{"formula": "cubic metallic rhodium (Rh)", "sg": "Fm-3m, no. 225", "case": "Sc_Rh at the (111) intrinsic stacking fault", "xc": "r2SCAN", "remark": "not checked against measurements", "segregation energy (on the site nearest the fault plane, negative if bound) [eV]": -0.219}
{"formula": "NiAl", "sg": "Pm-3m", "case": "Ni on Al's site at the antiphase boundary on (110), with a shift of 1/2[1-11], after sliding sideways from the ideal structure", "xc": "PBEsol on r2SCAN geometries", "remark": "not checked against measurements; the reference site may not be converged", "segregation energy (on the site nearest the fault plane, negative if bound) [eV]": -0.191}
{"formula": "AlP", "sg": "F-43m", "case": "In on Al's site at the intrinsic stacking fault on (111), charge 0", "xc": "PBEsol on rescaled r2SCAN geometries (VASP)", "remark": "not checked against measurements", "segregation energy (on the site nearest the fault plane, negative if bound) [eV]": -0.009, "segregation energy (on the lowest site near the fault, negative if bound) [eV]": -0.015}
{"formula": "cubic indium(III) arsenide (InAs)", "sg": "F-43m, no. 216", "case": "Y substituting for In at the (111) coherent twin boundary, rotational twin, defect charge q = 0", "xc": "r2SCAN", "remark": "not checked against measurements", "segregation energy (on the site nearest the fault plane, negative if bound) [eV]": -0.057, "change in the fault energy per 1% of sites (estimated for a dilute random solution) [mJ/m²]": -1.1}
{"formula": "hexagonal aluminum nitride (AlN)", "sg": "P63mc, no. 186", "case": "Ge solute atom at an Al lattice site near the I1 SF on (0001), q = +1", "xc": "HSE06 on r2SCAN geometries", "remark": "not checked against measurements", "segregation energy (on the site nearest the fault plane, negative if bound, from the side of the polar fault on which the guest's energy is lower) [eV]": 0.046, "segregation energy (on the lowest site near the fault, negative if bound, from the side of the polar fault on which the guest's energy is lower) [eV]": 0.000}
{"formula": "C", "sg": "Fd-3m", "case": "Al on C's site at the intrinsic stacking fault on (111), charge -1", "xc": "PBEsol on rescaled r2SCAN geometries (VASP)", "remark": "not checked against measurements", "segregation energy (on the site nearest the fault plane, negative if bound) [eV]": -0.595}
{"formula": "cubic scandium trialuminide (Al3Sc)", "sg": "Pm-3m, no. 221", "case": "Si substituting for Sc at the (111) superlattice intrinsic stacking fault (SISF), fault vector 1/3[-1-12]", "xc": "RPBE on r2SCAN geometries", "remark": "not checked against measurements", "segregation energy (on the site nearest the fault plane, negative if bound) [eV]": -0.342}
{"formula": "cubic gold (Au)", "sg": "Fm-3m, no. 225", "case": "Ca_Au at the (111) intrinsic stacking fault", "xc": "r2SCAN (VASP)", "remark": "not checked against measurements", "segregation energy (on the site nearest the fault plane, negative if bound) [eV]": -0.044}